Q: What does r2SCAN+rVV10 give for triclinic C25H24AgN8O3P (P1, no. 1)?
A: The gap slope with pressure is -86.8 meV/GPa, the calculated gap slope with log volume is 1.00 eV, the calculated least direct gap slope with log volume is 1.27 eV and the hydrostatic bulk modulus is 11.5 GPa.